Simulation summary

compound	system	functional	remark	vacuum-level change caused by the adsorbate [eV]
Si<sub>2</sub>H<sub>6</sub> on a fluorinated rutile TiO<sub>2</sub>(110) slab with 5.2 terminal and 5.2 bridging F per square nanometre	non-dissociative adsorption, θ = 0.87 nm⁻²	r²SCAN+rVV10	the surface is metastable, as it has a lower form; at best metastable, as a reacted form is lower in r2SCAN+rVV10	0.03